Compound; Symmetry; System; Functional; Result
Nb2Zr2C3; R-3m, no. 166; (11-20) surface, 4.8 Å thick; r²SCAN; surface energy 2.83 J/m²
MgCuInTe3; Cm; -; HSE; "a 14.83 angstrom; lattice parameter b 4.476 angstrom; lattice constant c 6.309 angstrom; mass density 5.130 g cm⁻³; average distance from each atom to its closest neighbor 2.670 angstrom; ∠(a, c) of the conventional cell 115.2 deg"
LiIrPb2O6; R3; Mg substituting for Li, 1 in 4; r²SCAN; D(E) averaged from about 0.4 eV below to about 0.4 eV above EF 0.380 states/eV per atom
Ba2NH; P-3m1, no. 164; C_N center, substitution level 1/9; HSE; "calculated largest eigenvalue gap in the neighborhood of the Fermi level 0.673 eV; calculated energy gap between occupied and unoccupied states 0.606 eV; cell spin magnetic moment 1 Bohr magnetons; maximum local spin moment 0.378 Bohr magnetons"
Al3AgLa3Ge2; P-62m, no. 189; (10-10) surface, 6.3 Å thick; HSE; calculated energy gap 0.00 eV
AlNi7; Fm-3m, no. 225; neutral B_i center, 32-atom simulation cell; r²SCAN+rVV10; "D(E) averaged from about 0.4 eV below to about 0.4 eV above EF 0.875 states/eV per atom; spin polarisation near the Fermi level -58.34 %; maximum local spin moment 0.862 Bohr magnetons"
IrRuCaSi2; I-4m2, no. 119; -; HSE; D(E) averaged from about 0.4 eV below to about 0.4 eV above EF 0.333 states/eV per atom
AlCo2Mo; Fm-3m, no. 225; (110) surface, 4.1 Å thick; GGA-PBEsol; "spin polarisation near the Fermi level -6.53 %; maximum local spin moment 0.222 Bohr magnetons"